MnI2 (manganese iodide) [I-42d] by r2SCAN+U => net spin moment 0.0 μB/atom
CoMnFeTaO6 [P1] by DFT (r2SCAN) => net spin moment 0.2 μB/atom
K2CoIO6 [I4/mmm] by r2SCAN+rVV10 => net spin moment 0.0 μB/atom
BaTc2Bi2 [I4/mmm] by r2SCAN+rVV10 => net spin moment 0.0 μB/atom
YCu2O4 [I41/a] by DFT (PBE) => net spin moment 0.0 μB/atom
CaNi3B2 [P6_422] by DFT (r2SCAN) => net spin moment 0.0 μB/atom
TlW2Cl7 [P4_2/mmc] by r2SCAN+U+rVV10 => net spin moment 0.0 μB/atom
Li2MnF5 [C2/c] by DFT (PBE) => net spin moment 0.0 μB/atom
Rb5TlO4 [Pmmn] by DFT (r2SCAN) => net spin moment 0.0 μB/atom
LiVMoCl6 [Fdd2] by DFT (PBE) => net spin moment 0.0 μB/atom
zinc-blende GaN [F-43m] by r2SCANh => net spin moment 0.0 μB/atom
PdHg [Pnma] by DFT (r2SCAN) => net spin moment 0.0 μB/atom
SbAs3Se6 [P21] by r2SCAN+rVV10 => net spin moment 0.0 μB/atom
SrAg2SnSe4 [P3121] by HSEsol => net spin moment 0.0 μB/atom
BaLaMnFeO6 [F-43m] by DFT (r2SCAN) => net spin moment 0.8 μB/atom
H4P2O3 [C2] by r2SCAN+D4 => net spin moment 0.0 μB/atom
TiMnCo2H [Immm] by DFT (r2SCAN) => net spin moment 1.2 μB/atom
TbScS3 [Cmcm] by DFT (r2SCAN) (remark: 4f moments left out) => net spin moment 0.0 μB/atom
Ta3MoCN3 [Pmm2] by r2SCAN+rVV10 => net spin moment 0.0 μB/atom
LaRh2Si2 [I4/mmm] by DFT (PBEsol) => net spin moment 0.0 μB/atom
Cs5Nb2S4Cl9 [Immm] by DFT (PBE) => net spin moment 0.0 μB/atom
FeAs (iron arsenide) [P4/nmm] by DFT (r2SCAN) => net spin moment 0.0 μB/atom
LiYPdSn [F-43m] by hybrid DFT (HSE06) => net spin moment 0.0 μB/atom
Li2BaSnS4 [I-42m] by vdW-DF-cx => net spin moment 0.0 μB/atom
BaMgZnAs2 [Cmme] by DFT (r2SCAN) => net spin moment 0.0 μB/atom
HfSeS [P-3m1] by r2SCAN+rVV10 => net spin moment 0.0 μB/atom
K4PbO4 [P-1] by DFT (PBE) => net spin moment 0.0 μB/atom
PbCdSe2 [P6_3mc] by r2SCAN+rVV10 => net spin moment 0.0 μB/atom
ordered Hg0.25Cd0.75Bi [P2_1] by DFT (r2SCAN) => net spin moment 0.0 μB/atom
ordered VSe0.25S0.75 [P6_3/mmc] by DFT (r2SCAN) => net spin moment 0.0 μB/atom
Li2SnSe2 [P-3m1] by HSEsol => net spin moment 0.0 μB/atom
LuScFeNi6 [R-3m] by DFT (r2SCAN) => net spin moment 0.5 μB/atom